Calculated properties

| Compound | Space group | Case | Functional | Remark | Formation energy [eV] |
|---|---|---|---|---|---|
| rhombohedral Cu$_3$AgO$_2$ | R$\bar{3}$m, #166 | neutral H interstitial defect, 24-atom simulation cell, with respect to the elemental phases | MACE-MPA-0 (machine-learned potential) | - | 0.40 |
| tetragonal Ti$_5$Te$_4$ | I4/m, #87 | neutral N interstitial defect, Te-rich environment, 27 atoms per supercell | PBE | - | -3.26 |
| cubic PbLi$_3$ | Fm$\bar{3}$m, #225 | neutral Li monovacancy (next to 8 Li), Pb-rich environment, 32 atoms per supercell | LAK | doubtful: it includes the strain energy of another functional's geometry | 0.57 |
| monoclinic W$_4$Se$_5$S$_3$ | Cm, #8 | neutral S on the W site (site 4 of 4), 24-atom simulation cell, with respect to the elemental phases | LDA | doubtful: it includes the strain energy of another functional's geometry | 4.66 |
| trigonal YLaO$_3$ | P3m1, #156 | neutral O monovacancy (site 8 of 9), 45-atom simulation cell, with respect to the elemental phases | PBE | doubtful: it includes the strain energy of another functional's geometry | 6.20 |
| orthorhombic ZrHf$_3$O$_8$ | Amm2, #38 | neutral O monovacancy (site 1 of 6), 24-atom simulation cell, with respect to the elemental phases | r2SCAN | - | 6.54 |
| In6P4SbAs | C222 | neutral In vacancy (next to 4 P), 24-atom cell, from the pure elements | PBEsol | doubtful: it relaxed to a cell whose proportions differ from the given one's by over 8% | 3.85 |
| zinc-blende InSb | - | neutral In monovacancy, Sb-rich environment, 32 atoms per supercell | PBE | doubtful: it includes the strain energy of another functional's geometry | 1.02 |
| orthorhombic Pb$_3$SnS$_4$ | Cmmm, #65 | neutral S monovacancy (next to 4 Pb and 2 Sn), 32-atom simulation cell, with respect to the elemental phases | PET-OMat-S (machine-learned potential) | - | 2.04 |
| rhombohedral Al$_2$PAs | R3m, #160 | neutral Al monovacancy (next to 4 P), 32-atom simulation cell, with respect to the elemental phases | PBE | doubtful: the cell, or its vacuum, may be too small for this result | 3.89 |
| Hf2S2SeTe | P3m1 | neutral Te interstitial, 24-atom cell, from the pure elements | rVV10 | - | 2.87 |
| trigonal SnSiC$_2$ | P3m1, #156 | neutral Sn monovacancy (site 1 of 3), 36-atom simulation cell, with respect to the elemental phases | r2SCAN | doubtful: it includes the strain energy of another functional's geometry | 5.72 |
| orthorhombic GeSiO$_4$ | Cmmm, #65 | neutral Si monovacancy, 24-atom simulation cell, with respect to the elemental phases | PBE | doubtful: it includes the strain energy of another functional's geometry | 13.65 |
| stishovite (SiO$_2$) | P4$_2$/mnm, #136 | neutral O monovacancy, Si-rich environment, 24 atoms per supercell | LDA | doubtful: it includes the strain energy of another functional's geometry | 2.39 |
| orthorhombic Al$_2$InP$_3$ | Imm2, #44 | neutral Al monovacancy, 30-atom simulation cell, with respect to the elemental phases | RPBE | doubtful: it includes the strain energy of another functional's geometry | 4.81 |
| In5PAs4 | Cm | neutral In vacancy (site 1 of 5), 30-atom cell, from the pure elements | r2SCAN | doubtful | 3.83 |
| orthorhombic ZnPd$_2$ | Pnma, #62 | neutral Pd on the Zn site, Pd-rich environment, 24 atoms per supercell | PBEsol | doubtful: it includes the strain energy of another functional's geometry | 0.17 |
| Na2CuTiS4 | P-6m2 | neutral Cu vacancy, 32-atom cell, from the pure elements | PW91 | doubtful: it includes the strain energy of another functional's geometry | 0.78 |
| tetragonal Sn$_2$InAu$_2$Sb | P$\bar{4}$m2, #115 | neutral Sn on the Sb site, 24-atom simulation cell, with respect to the elemental phases | PBE | doubtful: it includes the strain energy of another functional's geometry | -0.30 |
| Ge3Si3N8 | Pm | neutral Si vacancy (site 1 of 3), 28-atom cell, from the pure elements | PBEsol | - | 11.73 |
| sinoite (Si$_2$N$_2$O) | - | neutral Si monovacancy, 30-atom simulation cell, with respect to the elemental phases | MACE-MPA-0 (machine-learned potential) | - | 12.09 |
| tetragonal CdAs$_2$ | I4$_1$22, #98 | neutral As on the Cd site, Cd-rich environment, 24 atoms per supercell | PET-OMat-S+D3(BJ) (machine-learned potential) | - | 1.30 |
| trigonal SnZrS$_3$Se | P3m1, #156 | neutral S on the Sn site, 24-atom simulation cell, with respect to the elemental phases | r²SCAN+rVV10 | doubtful: it includes the strain energy of another functional's geometry | 3.17 |
| trigonal Sr$_2$H$_3$I | P$\bar{3}$m1, #164 | neutral Cu interstitial defect, 24-atom simulation cell, with respect to the elemental phases | r²SCAN+D3(BJ) | doubtful: it includes the strain energy of another functional's geometry | 2.83 |
| Cd6Se5Te | P1 | neutral Cd vacancy (site 6 of 6), 24-atom cell, from the pure elements | r2SCAN | - | 3.52 |
| orthorhombic Ga$_3$In$_3$PAs$_5$ | Pmm2, #25 | neutral As monovacancy (site 2 of 3), 24-atom simulation cell, with respect to the elemental phases | PBEsol | - | 2.47 |
| In5P2AsSb2 | Cm | neutral In vacancy (next to 1 As and 3 Sb), 30-atom cell, from the pure elements | PBEsol | doubtful | 1.58 |
| SrAuSi3 | I4mm | neutral Si-on-Au antisite, 25-atom cell, from the pure elements | PBEsol | doubtful: it includes the strain energy of another functional's geometry | 1.49 |
| orthorhombic ZnCd$_2$S$_3$ | Imm2, #44 | neutral Zn monovacancy, 30-atom simulation cell, with respect to the elemental phases | r²SCAN+D4 | doubtful: it includes the strain energy of another functional's geometry | 4.82 |
| As$_2$Te$_3$ | - | neutral Te monovacancy (site 2 of 2) in a sheet, Te-rich environment, 30 atoms per supercell | PBEsol | doubtful: it relaxed to a cell whose proportions differ from the given one's by over 8% | 0.56 |
| rhombohedral GeSe | R3m | neutral Se-on-Ge antisite, 32-atom cell, Ge-rich | PBE | doubtful: it includes the strain energy of another functional's geometry | 1.96 |
| trigonal Pt$_3$TaSSe$_7$ | P3m1, #156 | neutral Pt monovacancy (site 2 of 3), 36-atom simulation cell, with respect to the elemental phases | PET-OMAD-S (machine-learned potential) | doubtful: it includes the strain energy of another functional's geometry | 3.34 |